First-principles data

the reaction IrF6* → IrF5* + F* on Ir(100)
functional: rev-vdW-DF2
remark: this method puts whole depositions too far uphill
reaction energy (each species adsorbed separately): -1.43 eV

ceria (ceric oxide), palladium interstitial (Pd_{i}), atoms exchanged with reservoirs of the pure elements
functional: HSE06 hybrid DFT
remark: a lower state may be missing; a hybrid suits this metal reservoir poorly; not checked against measurements
formation energy with Fermi level in mid gap: 2.17 eV
most stable charge with Fermi level in mid gap: 2 e
formation energy with Fermi level at valence band top (charge +4): -4.06 eV
formation energy with Fermi level at valence band top (charge +2): -1.46 eV
formation energy with Fermi level at valence band top (charge +1): 0.93 eV
formation energy with Fermi level at valence band top (charge 0): 3.79 eV

α-cristobalite SiO2 (101) with silanol number αOH = 4.9 nm⁻² (single silanols), N atom (in C7H14HfN3; bonded to 2 C and Hf; accepting an H bond from O) of the adsorbed product of the step O-Hf(C5H5)(NMe2)2* + N2H4 → O-Hf(C5H5)(NMe2)(NHNH2)* + HNMe2 (earlier: HfCp(NMe2)3 binds at O-H and loses NMe2 as HNMe2), surface concentration Γ = 0.61 nm⁻²
functional: PBEsol ΔSCF on r2SCAN+rVV10 geometries
remark: not checked against measurements; the product may have lower forms
core-level N 1s binding-energy shift (relative to N bonded to 2 C and Hf in gaseous HfCp(NMe2)3, a mean over 3 such atoms): 0.66 eV

amorphous ternary oxide containing indium and gallium in a mole ratio of 1 to 5, O atom (bonded to 1 In and 2 Ga at 1.82 to 2.14 Å) (the higher in coupling of 2 such), melt-quench model no. 6, without defects
functional: HSE06 on r2SCAN geometries
remark: such values missed their lab check; a learned potential made the glass
quadrupole coupling C_Q of ¹⁷O: 6.48 MHz

substitutional C on a Si site at the C54 TiSi2(001)/bilayer graphene coincidence interface, substituting for Si 3.8 Å from the interface plane, one solute atom per 0.59 nm², matched at 1:4 surface cells, rotated by 0.1°, graphene strained by -2.8% and -3.4%, with a the shortest axis and c the longest
functional: r2SCAN+rVV10
remark: not checked against measurements; an idealized interface, with no sites tried inside the graphene
segregation energy from its most stable form, off the lattice sites beside an empty Si site, in bulk TiSi2 (negative if bound): -1.18 eV

atomic Cl on Ni–Si-terminated NiSi(111) in the presence of 1.7 adsorbed CH2CHCH2 per nm², surface cell area 1.16 nm²
functional: rev-vdW-DF2
remark: this method missed its lab check on clean surfaces
adsorption energy (negative if bound): -3.91 eV
change in adsorption energy from the clean surface (positive if weaker): -0.07 eV

adsorbate-free Ti (0001) facet, adsorbed product of the step H2 → H* + H* (H2 dissociates at a bond to H), surface concentration Γ = 0.84 nm⁻²
functional: r2SCAN on r2SCAN+rVV10 geometries
remark: the product may have lower forms
work function with the adsorbate: 4.52 eV

reaction SiH3Cl* → SiH3* + Cl* on Si-terminated PtSi(011) (axes b < a < c) precovered with 17.7 Pt per nm², surface cell area 1.58 nm²
functional: r2SCAN+rVV10//rev-vdW-DF2
remark: not checked against measurements; an adsorbed state may be short-lived; it may split as it lands; a bond is so stretched that an adsorbate may be little more than its pieces
reaction energy (each species adsorbed separately): -1.38 eV

entrance-channel complex of the protolysis MoCl5(g) + CH3C(O)OH(g) → Mo(CH3C(O)O)Cl4(g) + HCl(g), doublet spin state
functional: ωB97M-V//ωB97X-D3(BJ)
remark: not checked against measurements
enthalpy at 298 K relative to the separated reactants: -80.9 kJ/mol

anatase-type TiO2–SiO2 superlattice with (001) stacking, 5:1 cation-plane layering, unstressed cell, C2 symmetry, ideal anatase cell axes, a ≤ b
functional: DFT-LDA
remark: the same calculation in PBEsol on the r2SCAN+rVV10 structure missed its lab check; functionals give different space groups
optical permittivity along a: 6.21
optical permittivity along b: 6.21
optical permittivity along c: 5.81

gaseous Sb(SiMe3)Cl2, name: dichloro(trimethylsilyl)antimony
functional: ωB97M-V without VV10//ωB97X-D3(BJ)
dipole moment: 3.68 D

the reaction Al(iPr-amd)(CH3)2* → Al(CH3)2* + iPr-amd* on Al-terminated θ-CuAl2(001), iPr-amd: N,N'-diisopropylacetamidinate
functional: harmonic transition-state theory on r2SCAN+rVV10//rev-vdW-DF2
remark: the same calculation in rev-vdW-DF2 missed its lab check on barriers
log10 of the reaction probability per collision from the gas (300 °C): -2.8

adsorbate-free Rh (111) facet, C atom (in C2H5; bonded to 3 H and C; one of 2 alike) of the adsorbed product of the step ZnEt* → Zn* + Et* (earlier: ZnEt2 dissociates at its bond to Et), surface concentration Γ = 1.01 nm⁻²
functional: PBEsol ΔSCF on r2SCAN+rVV10 geometries
remark: not checked against measurements; the product may have lower forms
core-level C 1s binding-energy shift (relative to C bonded to 3 H and C in gaseous ZnEt2, after adding the adsorbate-free surface's work function): -1.31 eV

wurtzite ZnO:La with 4.17% cation-site substitution and 2.08% of cation sites vacant for charge compensation, cell relaxed to zero stress, single Zn45La2O48 SQS, all units switched together via the layered hexagonal phase
functional: r2SCAN+rVV10
volume per cation site (at the transition state): 22.85 Å³
c/a ratio (at the transition state): 1.307
calculated band gap (at the transition state): 1.47 eV

S at the coincidence interface of Ru(0001) with two sheets of graphene, one solute atom per 0.82 nm², matched at 13:16 surface cells, rotated by 13.9°, graphene strained by -1% and -1%
functional: rev-vdW-DF2
remark: the same calculation in r2SCAN missed its lab check; an idealized interface, with no sites tried inside the graphene
Rice-Wang change in the work of separation per solute atom (negative if embrittling) (solute on the graphene fracture surface): 3.09 eV

aqueous cleavage of the Si-O bond of Si(NH2)(OH)2-OSiH3 (a cluster model of silicon oxynitride) by HO2⁻ (keeping its O-O bond), plus 3 explicit H2O, etchant conc. 1 M, proceeding associatively
functional: PBE0-D3(BJ)/SMD//B3LYP-D4
remark: this method missed its lab check
Gibbs energy barrier at 25 °C (largest rise from the reactants or any minimum reached first): 51.7 kJ/mol
log10 of the Eyring rate per bond in s⁻¹ (25 °C, 1 mol/L of etchant): 3.7

amorphous In-Ga-Zn oxide (In:Ga:Zn = 1:1:4), O atom (bonded to 1 In, 1 Ga and 2 Zn; 2.51 Å from the defect) at an O vacancy (charge 0; the missing O was bonded to 2 Ga and 2 Zn; nearest metals Ga at 1.5 Å, Ga at 1.6 Å, Zn at 2.5 Å, Zn at 2.8 Å and Zn at 3.3 Å)
functional: r2SCAN meta-GGA
remark: not checked against measurements; a learned potential made the glass; includes a lasting rearrangement of the glass; with the core hole its sign may differ
initial-state O 1s binding-energy shift (relative to its element's mean in the defect-free film): 0.06 eV
initial-state O 1s binding-energy shift (relative to the same atom without the defect): 0.13 eV

TiN(111), with a full layer of NH in the places of the next N, reaction N-H* + Si2Cl6 → N-Si(SiCl3)Cl2* + HCl (first ligand exchange; SiCl3 = trichlorosilyl), 0.93 nm² cell
functional: RPBE//r2SCAN+rVV10
remark: r2SCAN+rVV10 missed its lab check on barriers; a lower path may exist
activation barrier (from the adsorbed state): 1.93 eV
transition-state energy (relative to the separated reactants): 2.35 eV
reverse barrier (largest rise from a minimum to a saddle): 0.47 eV
overall barrier (largest rise from any state to a later one, desorption included): 2.35 eV

GaAl7N8 (Cm), Ca on Al's site, an ordered alloy, on the 2a site with 4 N neighbours at a mean 1.90 Å
functional: DD-RSH-CAM
remark: a lower state may be missing; this method missed its lab check
transition level above valence band (+1/0): 1.03 eV
transition level below conduction band (+1/0): 4.96 eV
transition level above valence band (0/-1): 1.60 eV
transition level below conduction band (0/-1): 4.39 eV

clean In-adatom InN(0001)-(2×2) surface, reaction B(C2H5)3(g) → B(C2H5)2* + C2H5* (dissociative adsorption; B(C2H5)2 goes to the In adatom and C2H5 to the In rest atom) at an adatom and the nearest rest atom (bare In and bare In), 1.30 nm² surface cell
functional: r2SCAN+rVV10
zero-point correction to the transition-state energy (relative to the separated reactants): -0.11 eV
zero-point correction to the reaction energy (from the separated reactants to the product): -0.06 eV

Ga2O3 in the amorphous phase, O atom (bonded to 3 Ga at 1.84 to 2.13 Å) (the higher in coupling of 2 such), melt-quench model no. 7, without defects
functional: HSE06 on r2SCAN geometries
remark: such values missed their lab check; a learned potential made the glass
quadrupole coupling C_Q of ¹⁷O: 5.29 MHz

rock-salt magnesium monoxide, rhenium atom occupying a magnesium lattice site (ReMg), charge +2, spin 3/2, about Oh symmetry, nucleus: O with 1 Re at 2.04 Å and 5 Mg at 2.15 to 2.22 Å, 2.04 Å from the atom with the most spin, mean of 6 alike
functional: r2SCAN on HSE06 geometries
quadrupole coupling eQVzz/h of ¹⁷O: -3.10 MHz
net spin on the atom (in its Voronoi cell): 0.123 electrons

O(2×2)/Ru(0001) surface with hcp-site O at 1/4 ML coverage, C atom (bonded to 3 H and C; one of 3 alike) of intact adsorbed (3-aminopropyl)triethoxysilane, surface concentration Γ = 0.57 nm⁻²
functional: r2SCAN on r2SCAN+rVV10 geometries
Bader charge of C (ground state): 0.01 e
range of the initial-state C 1s shifts over the like atoms (highest less lowest): 0.41 eV

S diffusion along the coherent interface of Ir(111) with Ru(0001), commensurate 1:1 supercell, rotated 0°, with Ru strained 0.5%/0.5%
functional: DFT (PBEsol)
remark: the same calculation in r2SCAN missed its lab check; an idealized interface
segregation energy from its most stable site in bulk Ir (negative if bound): -0.25 eV

amorphous ternary oxide containing indium and zinc in a mole ratio of 5 to 1, O atom (neighbours In at 2.04 Å (which has 6 O), In at 2.09 Å (6 O), In at 2.09 Å (5 O)), melt-quench model no. 5, without defects
functional: LAK ΔSCF on r2SCAN geometries
remark: not checked against measurements; a learned potential made the glass
core-level O 1s binding-energy shift (relative to its element's mean in the defect-free film): -0.46 eV

titanium monoaluminide (P4/mmm), L1_0, uniaxial tensile stress along [110] with the remaining stress components relaxed to zero
functional: r2SCAN meta-GGA
remark: past the first instability in r2SCAN
stiffness of the softest long-wavelength acoustic wave (at 7.5% tensile strain): 21.0 GPa
stiffness of the softest long-wavelength acoustic wave (at 10% tensile strain): 14.6 GPa
stiffness of the softest long-wavelength acoustic wave (at 12.5% tensile strain): 6.1 GPa

amorphous In-Ga-Zn oxide (In:Ga:Zn = 3:2:1), 12 Zn atoms, defect-free, quenched sample 4
functional: HSE06 on r2SCAN geometries
remark: such values missed their lab check; a learned potential made the glass
mean size of the quadrupole coupling C_Q of ⁶⁷Zn (over all): 21.0 MHz
mean size of the quadrupole coupling C_Q of ⁶⁷Zn (over the 7 bonded to 4 O): 25.2 MHz
mean size of the quadrupole coupling C_Q of ⁶⁷Zn (over the 5 bonded to 5 O): 15.1 MHz

fluorinated m-ZrO2 (001) surface, bridging F density 7.5 nm⁻², following replacement of 3.7 O nm⁻² at 2 F per O, reaction O(surface) + 2 HF(g) → 2 F(surface) + H2O(g), 1.07 nm² surface cell
functional: RPBE//r2SCAN+rVV10
remark: not checked against measurements
mean reaction energy (from zero up to this coverage): -1.18 eV
mean reaction energy (from 2.8 per nm² up to this coverage): -1.14 eV

amorphous multicomponent oxide with In, Ga and Zn cations in a mole ratio of 1:2:1, Ga atom (bonded to 5 O; 3.38 Å from the defect) at interstitial H (charge -1; as H on metal; nearest metals Zn at 1.7 Å, Ga at 1.9 Å, Zn at 2.4 Å, Ga at 2.5 Å and In at 3.4 Å)
functional: r2SCAN meta-GGA
remark: not checked against measurements; a learned potential made the glass; usually not the lowest form at this charge; without the cell's charged background, about 0.2 eV higher per unit of positive charge; with the core hole its sign may differ
initial-state Ga 1s binding-energy shift (relative to its element's mean in the defect-free film): -0.02 eV
initial-state Ga 1s binding-energy shift (relative to the same atom without the defect): -0.07 eV

gaseous RhI4, name: rhodium tetraiodide
functional: binary-encounter-Bethe (BEB) theory on G0W0 levels//ωB97X-D3(BJ)
remark: not checked against measurements
peak total electron-impact ionization cross section: 28.2 Å²
electron energy at the peak of the ionization cross section: 56 eV

amorphous ternary oxide containing gallium and zinc in a mole ratio of 1 to 1, Zn atom (bonded to 5 O at 1.91 to 2.28 Å), melt-quench model no. 4, without defects
functional: r2SCAN meta-GGA
remark: such values missed their lab check; a learned potential made the glass
quadrupole coupling C_Q of ⁶⁷Zn: 34.7 MHz
field-gradient asymmetry η: 0.59

aluminium nitride (P6_3mc), periodically ordered alloy containing 1 C_Al per 8 Al lattice sites, Al7CN8 on the wurtzite lattice, uncharged Cm cell, tensile loading in the [0001] direction, other stresses held at zero
functional: r2SCAN meta-GGA
remark: the cell distorts with no load, and only one orientation of that was followed
true tensile stress (at 1% tensile strain): 3.16 GPa
true tensile stress (at 2.5% tensile strain): 8.14 GPa
true tensile stress (at 5% tensile strain): 16.4 GPa
true tensile stress (at 7.5% tensile strain): 24.2 GPa
true tensile stress (at 10% tensile strain): 30.5 GPa
true tensile stress (at 12.5% tensile strain): 32.9 GPa